Calculated properties

Q: What does HSE06 ΔSCF on r2SCAN geometries give for a Ga atom (with a share of the trapped electrons; neighbours O at 1.89, 1.90, 1.95 and 2.19 Å; nearest metal Zn at 2.60 Å; 3.64 Å from the defect) at an O vacancy holding one H (charge -1; as H on metal; the missing O was bonded to 2 In and 2 Zn; nearest metals Zn at 1.8 Å, In at 2.1 Å, Zn at 2.1 Å, In at 2.4 Å and Ga at 3.3 Å) in amorphous phase of InGaZnO4 (270 K/ps quench) (remark: not checked against measurements; a learned potential made the glass; it may ionize in a larger cell; metals trap two of the electrons, and in HSE06 such forms are almost never as stable as charge +1; without the cell's charged background, about 0.2 eV higher per unit of positive charge)?
A: The Ga 2p core-level binding energy shift relative to the Ga average in the defect-free film is -0.75 eV.

Q: What does HSE06 ΔSCF on r2SCAN geometries give for an aluminum-on-gallium substitution complexed with interstitial hydrogen in alpha-gallium(III) nitride (charge +1, atom: Ga with 4 N at 1.88 to 2.43 Å and 1 H at 1.92 Å, 1.9 Å from the defect) (remark: such values missed their lab check, which had only other elements)?
A: The ΔE_B(Ga 2p) relative to the perfect crystal is 1.22 eV.

Task: estimate the LAK ΔSCF on r2SCAN geometries result for a Ga atom (neighbours O at 1.84, 1.84 and 1.89 Å; H at 1.66 Å; nearest metal Ga at 3.12 Å; 1.66 Å from the defect) at an O vacancy holding one H (charge -1; as H on metal; the missing O was bonded to 1 In and 2 Ga; nearest metals Ga at 1.9 Å, Ga at 2.1 Å, In at 2.2 Å, In at 3.5 Å and Ga at 3.7 Å) in amorphous indium gallium oxide with an atomic In:Ga ratio of 1:1 (remark: not checked against measurements; a learned potential made the glass; metals trap two of the electrons, and in HSE06 such forms are almost never as stable as charge +1; without the cell's charged background, about 0.2 eV higher per unit of positive charge).
Answer: Ga 2p core-level binding energy shift relative to the Ga average in the defect-free film 0.05 eV

Task: estimate the r2SCAN ΔSCF result for Mg on Ga's site next to a vacancy of O in beta-Ga2O3 [C2/m] (charge -1, on the O site with 3 Ga at 1.84 to 1.94 Å and the Ga site with 6 O at 1.94 to 2.07 Å, atom: Ga with 3 O at 1.88 to 1.94 Å and 1 Ga at 2.50 Å, 1.6 Å from the defect) (remark: such values missed their lab check, which had only other elements).
Answer: Ga 2p core-level shift relative to the same site in the perfect crystal -0.67 eV, Ga 2p XPS chemical shift vs. the mean of all gallium sites in the defect-free crystal -0.62 eV, initial-state component of the gallium 2p XPS chemical shift, referenced to the same crystallographic site in the defect-free host -0.22 eV and final-state contribution to the Ga 2p core-level shift relative to the same site in the perfect crystal -0.45 eV

Task: estimate the r2SCAN ΔSCF result for a Ga atom (with a share of the trapped electrons; neighbours O at 1.92, 1.95 and 2.20 Å; nearest metal Ga at 2.81 Å; 1.52 Å from the defect) at an O vacancy holding one H (charge -1; as H on metal; the missing O was bonded to 1 In and 3 Ga; nearest metals Ga at 1.5 Å, Ga at 2.1 Å, Ga at 2.1 Å, In at 2.3 Å and In at 3.5 Å) in amorphous indium gallium oxide with an atomic In:Ga ratio of 1:5 (remark: not checked against measurements; a learned potential made the glass; metals trap two of the electrons, and in HSE06 such forms are almost never as stable as charge +1; without the cell's charged background, about 0.2 eV higher per unit of positive charge).
Answer: Ga 2p core-level binding energy shift relative to the Ga average in the defect-free film -0.45 eV

Q: What does r2SCAN ΔSCF give for a Ga atom (neighbours O at 1.80, 1.83 and 1.94 Å; H at 1.58 Å; nearest metal Zn at 2.93 Å; 1.58 Å from the defect) at an O vacancy holding two H (charge +2; as one H on metal and a hydroxyl; the missing O was bonded to 1 In, 1 Ga and 2 Zn; nearest metals Ga at 1.8 Å, Zn at 2.1 Å, In at 2.5 Å, Zn at 2.9 Å and Zn at 3.5 Å) in amorphous In-Ga-Zn oxide (In:Ga:Zn = 4:2:3) (remark: not checked against measurements; a learned potential made the glass; without the cell's charged background, about 0.2 eV higher per unit of positive charge)?
A: The Ga 2p core-level binding energy shift relative to the Ga average in the defect-free film is 0.44 eV.

Task: estimate the PBEsol ΔSCF on HSE06 geometries result for a Ga atom (bonded to 3 O at 1.78 to 1.81 Å and 1 F at 1.95 Å; bonded to the added F; 0.5 Å into the β-Ga2O3 from the interface) at an O vacancy with added F (charge +1; 1.1 Å into the β-Ga2O3 from the interface) in a stack of amorphous Al2O3 on (-201) β-Ga2O3 (remark: atoms' shifts narrowly missed their lab check; one small model of the interface; the glass has partly ordered).
Answer: core-level Ga 2p binding-energy shift (relative to the mean line inside the β-Ga2O3 without the defect) 0.86 eV, initial-state part of the Ga 2p shift (relative to the mean line inside the β-Ga2O3 without the defect) 0.88 eV and final-state (screening) part of the Ga 2p shift (relative to the mean line inside the β-Ga2O3 without the defect) -0.02 eV

Task: estimate the r2SCAN ΔSCF result for a Ga atom (neighbours O at 1.83, 1.85, 1.87 and 1.89 Å; nearest metal Zn at 3.06 Å) in amorphous oxide with a metal composition of In:Ga:Zn = 1:4:1 (melt-quench model no. 2, without defects) (remark: not checked against measurements; a learned potential made the glass).
Answer: Ga 2p core-level binding energy shift relative to the Ga average in the defect-free film -0.02 eV

Task: estimate the LAK ΔSCF on r2SCAN geometries result for a Ga atom (neighbours O at 1.80, 1.88, 1.88 and 1.90 Å; nearest metal Zn at 3.04 Å) in amorphous gallium zinc oxide with an atomic Ga:Zn ratio of 2:1 (melt-quench model no. 2, without defects) (remark: not checked against measurements; a learned potential made the glass).
Answer: Ga 2p core-level binding energy shift relative to the Ga average in the defect-free film -0.19 eV

Task: estimate the HSE06 ΔSCF result for a Ga atom (bonded to 5 O at 1.85 to 2.21 Å; 6.8 Å into the amorphous InGa3Zn2O8 from the interface) in a stack of a-HfO2 on a-InGa3Zn2O8 (remark: atoms' shifts narrowly missed their lab check; one small model of the interface).
Answer: core-level shift (CLS) of Ga 2p from its mean binding energy at interior sites of the amorphous InGa3Zn2O8 0.34 eV

Q: What does HSE06 ΔSCF on r2SCAN geometries give for a metal with a share of the trapped electrons at an O vacancy holding one H (charge -1; with two electrons trapped on metals) in amorphous oxide with a metal composition of In:Ga:Zn = 2:3:1 (remark: not checked against measurements; a learned potential made the glass; without the cell's charged background, about 0.2 eV higher per unit of positive charge; most sites may ionize in a larger cell; most sites are probably less stable than at charge +1)?
A: The Ga 2p XPS binding-energy shift from the element's average in the defect-free film (mean over 5 Ga-occupied sites) is -0.88 eV, the minimum Ga 2p core-level binding-energy shift over 5 Ga sites (relative to the Ga mean in the defect-free film) is -1.07 eV and the highest Ga 2p core-level shift among 5 Ga sites, relative to the mean Ga 2p binding energy of the defect-free film is -0.57 eV.

Q: What does LAK ΔSCF on r2SCAN geometries give for a Ga atom (neighbours O at 1.81, 1.84 and 1.85 Å; H at 1.74 Å; nearest metal In at 3.04 Å; 1.74 Å from the defect) at an O vacancy holding one H (charge +1; as H on metal; the missing O was bonded to 1 In and 2 Ga; nearest metals Ga at 1.9 Å, In at 2.0 Å, Ga at 2.9 Å, In at 3.1 Å and Zn at 3.3 Å) in amorphous In-Ga-Zn oxide (In:Ga:Zn = 1:2:1) (remark: not checked against measurements; a learned potential made the glass; includes a lasting rearrangement of the glass; without the cell's charged background, about 0.2 eV higher per unit of positive charge)?
A: The Ga 2p core-level binding energy shift relative to the Ga average in the defect-free film is 0.16 eV.

Task: estimate the r2SCAN ΔSCF result for a gallium-on-silicon substitution complexed with interstitial hydrogen in quartz (silicon dioxide) [No. 154] (charge 0, atom: Ga with 4 O at 1.77 to 1.99 Å, part of the defect) (remark: such values missed their lab check, which had only other elements).
Answer: Ga 2p core-level shift with respect to Ga_Si in the -1 charge state 1.75 eV, Ga 2p BE shift due to initial-state effects, relative to the Ga-on-Si defect at q = -1 1.75 eV and core-hole screening contribution to the Ga 2p binding-energy shift with respect to substitutional Ga_Si with charge -1 0.00 eV

Task: estimate the LAK ΔSCF on r2SCAN geometries result for a Ga atom (neighbours O at 1.80, 1.82, 1.83 and 1.84 Å; nearest metal Ga at 3.04 Å) in amorphous oxide with a metal composition of In:Ga:Zn = 1:3:2 (melt-quench model no. 1, without defects) (remark: not checked against measurements; a learned potential made the glass).
Answer: Ga 2p core-level binding energy shift relative to the Ga average in the defect-free film -0.21 eV

Task: estimate the HSE06 ΔSCF on r2SCAN geometries result for a Ga atom (with a share of the trapped electrons; neighbours O at 1.84, 1.89 and 1.92 Å; nearest metal In at 2.57 Å; 2.71 Å from the defect) at interstitial H (charge -1; as a hydroxyl; nearest metals In at 2.6 Å, Ga at 2.7 Å, In at 2.7 Å, In at 3.1 Å and Zn at 3.2 Å) in amorphous In-Ga-Zn oxide (In:Ga:Zn = 10:1:1) (remark: not checked against measurements; a learned potential made the glass; metals trap two of the electrons, and in HSE06 such forms are almost never as stable as charge +1; includes a lasting rearrangement of the glass; without the cell's charged background, about 0.2 eV higher per unit of positive charge).
Answer: Ga 2p core-level binding energy shift relative to the Ga average in the defect-free film -0.29 eV

Q: What does PBEsol ΔSCF on HSE06 geometries give for a Ga atom (bonded to 3 N at 1.87 Å; 2.2 Å from the defect's centre; 1.3 Å into the GaN from the interface at the Ga face (0001) of GaN) at an O vacancy (charge +2; 0.8 Å into the amorphous Al2O3 from the interface at the Ga face (0001) of GaN) in a stack of Al2O3/GaN(0001) stack (remark: atoms' shifts narrowly missed their lab check; one small model of the interface; the glass has partly ordered; includes a wider rearrangement of the stack)?
A: The Ga 2p core-level shift relative to the same atom in the defect-free structure is 1.42 eV, the initial-state part of the defect-induced Ga 2p BE shift (same atom, with vs. without the defect) is 1.68 eV and the final-state contribution to the Ga 2p core-level shift relative to the same atom without the defect is -0.26 eV.

Task: estimate the HSE06 ΔSCF on r2SCAN geometries result for the gallium–vacancy pair in diamond cubic silicon [No. 227] (charge +1, atom: Ga with 3 Si at 2.37 Å, part of the defect) (remark: such values missed their lab check, which had only other elements; one k-point can split like atoms by about 0.3 eV).
Answer: Ga 2p core-level shift with respect to Ga_Si in the -1 charge state 1.46 eV

Task: estimate the LAK ΔSCF on r2SCAN geometries result for a Ga atom (neighbours O at 1.83, 1.85, 1.86 and 1.92 Å; nearest metal Zn at 2.79 Å; 2.92 Å from the defect) at interstitial H (charge +1; as a hydroxyl; nearest metals In at 2.5 Å, In at 2.7 Å, In at 2.7 Å, In at 2.9 Å and Ga at 2.9 Å) in amorphous oxide with a metal composition of In:Ga:Zn = 3:2:1 (remark: not checked against measurements; a learned potential made the glass; without the cell's charged background, about 0.2 eV higher per unit of positive charge).
Answer: Ga 2p core-level binding energy shift relative to the Ga average in the defect-free film 0.20 eV

Q: What does r2SCAN ΔSCF give for a Ga atom (with a share of the trapped electrons; neighbours O at 1.92, 1.93 and 1.94 Å; nearest metal Zn at 2.46 Å; 1.74 Å from the defect) at an O vacancy (charge 0; the missing O was bonded to 1 In, 1 Ga and 1 Zn; nearest metals Zn at 1.5 Å, Ga at 1.7 Å, In at 2.7 Å, Zn at 3.2 Å and Zn at 3.4 Å) in amorphous oxide with a metal composition of In:Ga:Zn = 5:1:6 (remark: not checked against measurements; a learned potential made the glass; it may ionize in a larger cell)?
A: The Ga 2p core-level binding energy shift relative to the Ga average in the defect-free film is -0.90 eV.

Task: estimate the r2SCAN ΔSCF result for a titanium-on-gallium substitution in CuAu-I ordered InGaAs2 (In and Ga in alternate (001) planes (the real alloy is mostly random), charge +1, atom: Ga with 4 As at 2.46 to 2.51 Å, 4.2 Å from the defect) (remark: such values missed their lab check, which had only other elements; one k-point can split like atoms by about 0.3 eV).
Answer: ΔE_B(Ga 2p) relative to the perfect crystal 0.22 eV, initial-state contribution to the Ga 2p core-level shift relative to the perfect crystal 0.23 eV and ΔE_B(Ga 2p) due to final-state effects (vs. the pristine host) -0.01 eV

Task: estimate the r2SCAN ΔSCF result for a Ga atom (with a share of the trapped electrons; neighbours O at 1.84, 1.87 and 1.89 Å; nearest metal In at 2.83 Å; 1.77 Å from the defect) at an O vacancy (charge 0; the missing O was bonded to 2 In and 2 Ga; nearest metals Ga at 1.8 Å, In at 1.9 Å, Ga at 2.2 Å, In at 2.7 Å and Ga at 3.3 Å) in amorphous indium gallium oxide with an atomic In:Ga ratio of 3:1 (remark: not checked against measurements; a learned potential made the glass; it may ionize in a larger cell).
Answer: Ga 2p core-level binding energy shift relative to the Ga average in the defect-free film -0.91 eV

Task: estimate the r2SCAN ΔSCF result for a Ga atom (neighbours O at 1.85, 1.86 and 1.88 Å; H at 1.60 Å; nearest metal In at 2.97 Å; 1.6 Å from the defect) at an O vacancy holding one H (charge -1; as H on metal; the missing O was bonded to 1 In, 1 Ga and 1 Zn; nearest metals Ga at 2.0 Å, In at 2.1 Å, Zn at 2.4 Å, In at 3.2 Å and Zn at 3.5 Å) in amorphous oxide with a metal composition of In:Ga:Zn = 1:1:4 (remark: not checked against measurements; a learned potential made the glass; it may ionize in a larger cell; metals trap two of the electrons, and in HSE06 such forms are almost never as stable as charge +1; without the cell's charged background, about 0.2 eV higher per unit of positive charge).
Answer: Ga 2p core-level binding energy shift relative to the Ga average in the defect-free film -0.24 eV

Q: What does LAK ΔSCF on r2SCAN geometries give for a Ga atom (neighbours O at 1.87, 1.92 and 2.02 Å; H at 1.55 Å; nearest metal Zn at 2.82 Å; 1.55 Å from the defect) at an O vacancy holding one H (charge +1; as H on metal; the missing O was bonded to 2 Ga and 1 Zn; nearest metals Ga at 1.7 Å, Zn at 2.9 Å, Ga at 3.0 Å, Zn at 3.4 Å and Zn at 3.4 Å) in amorphous gallium zinc oxide with an atomic Ga:Zn ratio of 1:2 (remark: not checked against measurements; a learned potential made the glass; without the cell's charged background, about 0.2 eV higher per unit of positive charge)?
A: The Ga 2p core-level binding energy shift relative to the Ga average in the defect-free film is 0.25 eV.

Task: estimate the r2SCAN ΔSCF on HSE06 geometries result for a Ga atom (bonded to 4 O at 1.79 to 1.95 Å; 2.2 Å from the defect's centre; 0.4 Å into the amorphous InGa3Zn2O8 from the interface) at an O vacancy with added 2 H (charge +4; 1.1 Å into the amorphous Al2O3 from the interface) in a stack of amorphous Al2O3 on amorphous InGa3Zn2O8 (remark: atoms' shifts narrowly missed their lab check; one small model of the interface; includes a wider rearrangement of the stack; atoms move off their sites; the passivant doesn't stay bonded at the defect).
Answer: Ga 2p core-level shift relative to the same atom in the defect-free structure 0.97 eV

Q: What does r2SCAN ΔSCF give for a Ga atom (neighbours O at 1.84, 1.87 and 1.91 Å; H at 1.57 Å; nearest metal Ga at 2.98 Å; 1.57 Å from the defect) at interstitial H (charge -1; as H on metal; nearest metals Ga at 1.6 Å, In at 2.4 Å, Zn at 2.9 Å, Ga at 2.9 Å and Ga at 3.0 Å) in amorphous oxide with a metal composition of In:Ga:Zn = 1:3:6 (remark: not checked against measurements; a learned potential made the glass; usually not the lowest form at this charge; without the cell's charged background, about 0.2 eV higher per unit of positive charge)?
A: The Ga 2p core-level binding energy shift relative to the Ga average in the defect-free film is 0.19 eV.

Task: estimate the LAK ΔSCF on r2SCAN geometries result for a Ga atom (with a share of the trapped electrons; neighbours O at 1.83, 1.92 and 1.92 Å; nearest metal Zn at 2.57 Å; 4.31 Å from the defect) at interstitial H (charge -1; as a hydroxyl; nearest metals Zn at 2.4 Å, Zn at 2.5 Å, In at 2.7 Å, Zn at 2.8 Å and Zn at 3.3 Å) in amorphous oxide with a metal composition of In:Ga:Zn = 1:1:2 (remark: not checked against measurements; a learned potential made the glass; metals trap two of the electrons, and in HSE06 such forms are almost never as stable as charge +1; includes a lasting rearrangement of the glass; without the cell's charged background, about 0.2 eV higher per unit of positive charge).
Answer: Ga 2p core-level binding energy shift relative to the Ga average in the defect-free film -0.54 eV

Task: estimate the HSE06 ΔSCF on r2SCAN geometries result for a Ga atom (with a share of the trapped electrons; neighbours O at 1.90, 1.93 and 1.97 Å; nearest metal Zn at 2.41 Å; 2.93 Å from the defect) at an O vacancy holding one H (charge -1; as H on metal; the missing O was bonded to 1 Ga and 2 Zn; nearest metals Zn at 1.8 Å, Zn at 2.1 Å, Zn at 2.7 Å, Zn at 2.7 Å and Ga at 2.9 Å) in amorphous gallium zinc oxide with an atomic Ga:Zn ratio of 1:5 (remark: not checked against measurements; a learned potential made the glass; metals trap two of the electrons, and in HSE06 such forms are almost never as stable as charge +1; without the cell's charged background, about 0.2 eV higher per unit of positive charge).
Answer: Ga 2p core-level binding energy shift relative to the Ga average in the defect-free film -0.43 eV

Q: What does HSE06 ΔSCF on r2SCAN geometries give for the metal atom (of those within 4 Å) whose 1s level changes most at interstitial H (charge +1) in amorphous gallium zinc oxide with an atomic Ga:Zn ratio of 5:1 (remark: not checked against measurements; a learned potential made the glass; without the cell's charged background, about 0.2 eV higher per unit of positive charge; some sites include a lasting rearrangement of the glass)?
A: The Ga 2p XPS binding-energy shift from the element's average in the defect-free film (mean over 4 Ga-occupied sites) is 0.19 eV, the minimum Ga 2p core-level binding-energy shift over 4 Ga sites (relative to the Ga mean in the defect-free film) is -0.09 eV, the highest Ga 2p core-level shift among 4 Ga sites, relative to the mean Ga 2p binding energy of the defect-free film is 0.49 eV, the Zn 2p XPS binding-energy shift from the element's average in the defect-free film (mean over 4 Zn-occupied sites) is 0.24 eV, the minimum Zn 2p core-level binding-energy shift over 4 Zn sites (relative to the Zn mean in the defect-free film) is -0.56 eV and the highest Zn 2p core-level shift among 4 Zn sites, relative to the mean Zn 2p binding energy of the defect-free film is 1.05 eV.

Task: estimate the HSE06 ΔSCF on r2SCAN geometries result for a phosphorus interstitial in zinc-blende gallium(III) phosphide [No. 216] (charge +1, atom: Ga with 3 P at 2.22 to 2.26 Å, 2.2 Å from the defect) (remark: such values missed their lab check, which had only other elements).
Answer: ΔE_B(Ga 2p) relative to the perfect crystal 0.66 eV

Q: What does HSE06 ΔSCF on r2SCAN geometries give for Y on Ga's site in zinc-blende GaAs [F-43m] (charge 0, atom: Ga with 4 As at 2.43 to 2.46 Å, 4.1 Å from the defect) (remark: such values missed their lab check, which had only other elements; one k-point can split like atoms by about 0.3 eV)?
A: The ΔE_B(Ga 2p) relative to the perfect crystal is 0.00 eV.

Q: What does PBEsol ΔSCF on HSE06 geometries give for a Ga atom (bonded to 4 N at 1.93 to 1.99 Å; 1.7 Å into the GaN from the interface) in a stack of Si3N4/GaN(1-100) stack (remark: atoms' shifts narrowly missed their lab check; one small model of the interface)?
A: The core-level shift (CLS) of Ga 2p from its mean binding energy at interior sites of the GaN is 0.18 eV, the initial-state ΔBE(Ga 2p) vs. mean line in the GaN interior is 0.17 eV and the final-state part of the Ga 2p CLS (vs. GaN interior mean) is 0.01 eV.

Task: estimate the HSE06 ΔSCF result for a Ga atom (bonded to 4 N at 1.95 to 1.96 Å; 3.4 Å from the defect's centre; 4.2 Å into the Al0.25Ga0.75N from the interface at the Ga face (0001) of GaN) at interstitial H (charge +1; 5.4 Å into the Al0.25Ga0.75N from the interface at the Ga face (0001) of GaN) in a stack of pseudomorphic Al0.25Ga0.75N layer on a GaN(0001) substrate (remark: atoms' shifts narrowly missed their lab check; one small model of the interface; the alloy is an ordered stand-in; includes this model's interface dipole).
Answer: Ga 2p binding energy minus its average over interior sites of the GaN without the defect 0.48 eV